Calculated properties

Task: estimate the PBEsol result for a two-dimensional structure of magnesium yttrium hydride MgY2H8.
Answer: separation of the outermost nuclei along the surface normal 7.577 Å, lattice parameter a 6.009 Å and average nearest-neighbor distance at the 4-coordinate Y site 2.017 Å

Q: What does PBEsol give for a two-dimensional structure of tungsten rhenium oxide WReO6 (-0.5% in-plane biaxial strain)?
A: The separation of the outermost nuclei along the surface normal is 6.266 Å and the longest O–neighbour distance in the first coordination sphere is 1.954 Å.

Q: What does PBE give for a two-dimensional structure of C (carbon) (in-plane uniaxial ε = +0.5%, ⊥ shortest lattice translation)?
A: The separation of the outermost nuclei along the surface normal is 0.000 Å.

Q: What does PBEsol give for a two-dimensional structure of CuO (copper monoxide) (with the lattice vectors of SnO) (remark: doubtful)?
A: The separation of the outermost nuclei along the surface normal is 0.548 Å.

Task: estimate the PBE result for a two-dimensional structure of Ca1 H4 O4 Zn1 (+1% in-plane biaxial strain).
Answer: separation of the outermost nuclei along the surface normal 4.091 Å, distance from hydrogen to the closest atom in its first coordination shell 0.968 Å and longest H–neighbour distance in the first coordination sphere 0.970 Å

Q: What does PBE give for a two-dimensional structure of H2 O2 Zn1?
A: The separation of the outermost nuclei along the surface normal is 4.004 Å, the lattice parameter a is 3.237 Å and the average nearest-neighbor distance at the 6-coordinate Zn site is 2.135 Å.